Computed values

PbCd3S4 in Pm, (001) biaxial strain, ε = +2.25%; TM (remark: doubtful: it relaxed to a cell whose proportions differ from the given one's by over 8%); hole mass (harmonic mean over directions): 0.958 m_e; energy relative to the unstrained cell: 5.626 meV/atom; mean in-plane stress, positive in tension: 1.617 GPa
K2AsGeH in P21/m; r2SCAN+rVV10; hole mass (harmonic mean over directions): 0.456 m_e
Mg2Hf2SnO8 in C2/m; mBJ; hole mass (harmonic mean over directions): 3.256 m_e
CaCdPH in P63mc, (0001)-plane biaxial strain: +2%, cell clamped out of plane; PBEsol (remark: doubtful: two programs disagree under PBEsol); hole mass (harmonic mean over directions): 0.603 m_e
C22H10Cl4N2 in P-1, P = 6 GPa; rVV10 (remark: doubtful); hole mass (harmonic mean over directions): 1.310 m_e
MoW3Te8 in Imm2, (010) biaxial strain, ε = +2%; rev-vdW-DF2 (remark: doubtful); hole mass (harmonic mean over directions): 1.194 m_e
Te2O2SeS in Pm, (001) biaxial strain, ε = +1%; rev-vdW-DF2 (remark: doubtful: it relaxed to a cell whose proportions differ from the given one's by over 8%); hole mass (harmonic mean over directions): 0.547 m_e; median energy of the optical transitions: 3.177 eV; energy relative to the unstrained cell: 0.882 meV/atom; mean in-plane stress, positive in tension: 0.820 GPa
NaAu3ZrTe4 in P-42m, (100) biaxial strain, ε = -3.6%; LDA; hole mass (harmonic mean over directions): 0.600 m_e
CdAlNO in Pmc21; TASK; hole mass (harmonic mean over directions): 1.090 m_e
GaAl2As3 in P3m1; PBEsol; hole mass (harmonic mean over directions): 0.165 m_e
RbKCdO2 in I4mm, (001) biaxial strain, ε = +3%; r²SCAN; hole mass (harmonic mean over directions): 2.345 m_e; median energy of the optical transitions: 5.918 eV; energy relative to the unstrained cell: 4.817 meV/atom; mean in-plane stress, positive in tension: 1.179 GPa
wurtzite MgTe, -4.5% [11-20] uniaxial strain, lateral dimensions fixed; PBEsol; hole mass (harmonic mean over directions): 0.480 m_e; energy relative to the unstrained cell: 11.73 meV/atom; uniaxial stress, positive in tension: -2.540 GPa
Sr2CaBN3 in P4/mmm; r²SCAN (remark: doubtful); hole mass (harmonic mean over directions): 0.671 m_e
In2O3 in C2/m, P = 15 GPa; PBEsol; hole mass (harmonic mean over directions): 1.161 m_e
Mg2Cu4SiGeS6Se2 in Cm, P = 20 GPa; LAK; hole mass (harmonic mean over directions): 0.635 m_e
Na2ZnSnSe4 in I-42m; r²SCAN; hole mass (harmonic mean over directions): 0.652 m_e
Sc2ZnSnN4 in Pm; LDA; hole mass (harmonic mean over directions): 1.585 m_e
double perovskite Ba2MgMoO6; PBEsol (remark: doubtful: two programs disagree under PBEsol); hole mass (harmonic mean over directions): 1.601 m_e
BeZnTe2 in Pm; r²SCAN; hole mass (harmonic mean over directions): 0.339 m_e
Cs5AuO2Se in P4/mmm; PBEsol (remark: doubtful); hole mass (harmonic mean over directions): 1.656 m_e
CaAt2 in P-3m1, (0001) biaxial strain, ε = +1%; r2SCAN+D3(BJ); hole mass (harmonic mean over directions): 0.550 m_e; energy relative to the unstrained cell: 0.825 meV/atom; mean in-plane stress, positive in tension: 0.317 GPa
monoclinic Y2O3, P = 10 GPa; LDA; hole mass (harmonic mean over directions): 1.405 m_e
CaY2ZrO6 in R3, +2.25% shear strain between [0001] and [11-20]; PBEsol (remark: doubtful); hole mass (harmonic mean over directions): 2.725 m_e
Ba4Al6O12S in I-43m; r²SCAN (remark: doubtful); hole mass (harmonic mean over directions): 5.766 m_e
PdTe2Br6 in P-1; SCAN+rVV10; hole mass (harmonic mean over directions): 1.626 m_e
Na2NiO2 in Immm, (100) biaxial strain, ε = -0.5%; mBJ (remark: doubtful); hole mass (harmonic mean over directions): 4.275 m_e
MgBeMn2Te4 in Cm, +1.5% axial strain in the [010] direction; PBEsol (remark: doubtful); hole mass (harmonic mean over directions): 1.011 m_e
Na3SeO4F in I4/mcm; PBEsol (remark: doubtful); hole mass (harmonic mean over directions): 2.389 m_e
RuN3O3I in P63mc; rVV10 (remark: doubtful); hole mass (harmonic mean over directions): 3.552 m_e
Cs2HfF4Cl2 in C2/m; PBEsol (remark: doubtful); hole mass (harmonic mean over directions): 2.977 m_e; Poisson's ratio (Hill average): 0.325
C7H5Br2NO2 in P-1, -3% axial strain in the [001] direction; r2SCAN+D3(BJ); hole mass (harmonic mean over directions): 2.909 m_e
LiHfRhPb in F-43m; TASK; hole mass (harmonic mean over directions): 0.413 m_e